DFT results

When the gas-phase dissociation Ru(allyl)I⁻ → Ru(allyl)⁻ + I is calculated with ωB97M-V//ωB97X-D3(BJ) (remark: not checked against measurements; a ground state's spin is unsure; spin-contaminated; lacks the spin-orbit correction), the dissociation energy at 0 K is 4.79 eV.
When the gas-phase fragmentation of HfHCl₂⁺ to Cl⁺ and neutral HfHCl is calculated with ωB97M-V//ωB97X-D3(BJ) (remark: not checked against measurements; spin-contaminated), the dissociation energy at 0 K is 10.72 eV.
When the gas-phase dissociation InMeBr2⁻ → InMeBr⁻ + Br is calculated with ωB97M-V//ωB97X-D3(BJ) (remark: not checked against measurements), the dissociation energy at 0 K is 2.88 eV.
When the HfF₃⁺ + OH dissociation channel of isolated HfF₃(OH)⁺ is calculated with ωB97M-V//ωB97X-D3(BJ) (remark: not checked against measurements), the dissociation energy at 0 K is 1.80 eV.